Simulation summary

P21/c-phase ZrO₂ with 3.12% of cation sites Y, 3.12% of cation sites Ga and 1.56% of O sites vacant to compensate charge, stress-free, one quasi-random Zr30YGaO63 cell
functional: DFT-LDA
remark: not checked against measurements
average ion-clamped dielectric constant ε_∞: 5.21

a-SiO₂ (low density) containing one interstitial Cu atom, charge +1, mean over cells' lowest sites
functional: r2SCAN meta-GGA
remark: this method missed its lab check; the glass is a bond-switching model
first-neighbour distance of the Cu atom: 1.93 Å

the reaction Ti(NH3)F4* → Ti(NH2)(HF)F3* on N/Ti-terminated TiN(100)
functional: rev-vdW-DF2
d(N–H) at the transition state for the bond being cleaved: 2.75 Å
forming F-H bond distance at the TS: 0.94 Å
transition-state imaginary-mode wavenumber with immobile slab atoms, sign dropped: 214 cm^-1
total net Bader charge of the adsorbed species in the TS geometry: -0.77 e
ΔE_ZPE‡ for the forward reaction: -0.08 eV

the aqueous cleavage of the Si-Br bond of Si(SiH3)3-Br (a cluster model of silicon after a halogen's etch) by HO2⁻ (keeping its O-O bond), 3 further explicit waters, etchant at 1 mol/L, associative path
functional: ωB97M-V/C-PCM//B3LYP-D4
remark: this method missed its lab check; no saddle was found, so a constrained structure stands in for it; in ωB97M-V/SMD it lies below a neighboring minimum, so is no barrier from that side
G(TS1) − G(separated reactants) for Si–O formation at 25 °C: 26.1 kJ mol⁻¹

single strontium adatom on suspended monolayer TaS₂ (1H polytype) without defects, where it lands
functional: rev-vdW-DF2
remark: the same calculation in r2SCAN+rVV10 missed its lab check
perpendicular distance from the mid-plane of the sheet: 3.40 Å

elementary step Al(CH₃)₂ClI* → Al(CH₃)₂I* + Cl* on the Al-terminated (110) surface of γ-TiAl
functional: optB88-vdW//rev-vdW-DF2
remark: the same calculation in rev-vdW-DF2 missed its lab check; a lower path, on which other bonds change too, may exist; a reactant or product has no intact minimum; further bonds break past the saddle
intrinsic activation energy of the surface step, from the adsorbed reactant: 0.85 eV

isolated neutral Cs–Lu atom pair, lowest electronic state found, positive if the Lu end is positive
functional: scalar-relativistic r2SCAN
net electric dipole at a pair distance of 2.6 Å: -4.87 D
net electric dipole at a pair distance of 2.8 Å: -5.26 D
net electric dipole at a pair distance of 3 Å: -5.52 D
net electric dipole at a pair distance of 3.25 Å: -5.87 D

180° domain wall on the (112̄0) plane in wurtzite CdS, the armchair inversion boundary, at -3% biaxial strain across the polar axis
functional: r2SCAN+rVV10
remark: not checked against measurements
domain wall energy density: 174.2 mJ/m²
Peierls barrier of the domain wall per unit area: 130.9 mJ/m²
depinning field for rigid motion of the whole domain wall at 0 K: 22 MV/cm
ΔP across the domain wall: 119.0 μC/cm2

the (33-61)[1-100] symmetric tilt grain boundary in hcp Ru
functional: RPBE
remark: the same calculation in r2SCAN missed its lab check; may depend on the cell's size
grain boundary energy: 1.532 J/m2

2H-WS2 [P63/mmc], C on S's site next to interstitial H, 2H polytype, at the measured lattice, charge -1, C3v symmetry, local vibrational mode: the highest of 4, mainly a stretch of C-H
functional: r2SCAN meta-GGA
harmonic wavenumber ν̃: 3103 cm^-1
harmonic vibrational frequency of the deuterated defect (H → D): 2284 cm^-1
ω_harm (¹²C → ¹³C at the defect's C): 3093 cm^-1

α-cristobalite SiO2(101) with 4.9 single silanols per nm², band of the Mo-C stretch of C bonded to Mo and O (the lower in wavenumber of 2 such; one mode per cell) at the reacting site after the step Mo(CO)6 → Mo(CO)5* + CO, 1.6 nm² cell
functional: rev-vdW-DF2
remark: the product may have lower forms
mean length of the bonds involved in the stretch: 2.041 Å

1T-ZrS₂ monolayer, free-standing, with one top-side S point vacancy and one Ga atom
functional: r2SCAN+rVV10
remark: this method missed its lab check; a site away from the opening is lower
binding energy at the global-minimum site with respect to the free atom, positive if bound: 2.41 eV
energy at the most stable site relative to bulk Ga: 0.62 eV
most favorable site energy, adatom on the perfect sheet as reference: 0.07 eV